At the r²SCAN+rVV10 level, Nowotny–Juza LiZnP shows a shear modulus of 58 GPa and an elastic modulus of 138 GPa.

At the r²SCAN level, CoSi4 (I41/amd) shows a shear modulus of 91 GPa and an elastic modulus of 228 GPa.

At the r²SCAN+rVV10 level, LiAgIn2Se4 (P2/m) shows a shear modulus of 29 GPa and an elastic modulus of 76 GPa.

At the r²SCAN+rVV10 level, Sr3BeO4 (Pnma, No. 62) shows a shear modulus of 56 GPa and an elastic modulus of 140 GPa.

According to r²SCAN, ErNi4Ir (P6/mmm) has a shear modulus of 85 GPa and an elastic modulus of 220 GPa.

According to r²SCAN, ZrCo2Al5 (I4/mmm, No. 139) has a shear modulus of 100 GPa and an elastic modulus of 239 GPa.

At the r²SCAN level, Dy2Co2Sn (Immm, No. 71) shows a shear modulus of 39 GPa and an elastic modulus of 102 GPa.

According to r²SCAN+rVV10, Rb2BaHfO4 (P2/c) has a shear modulus of 37 GPa and an elastic modulus of 95 GPa.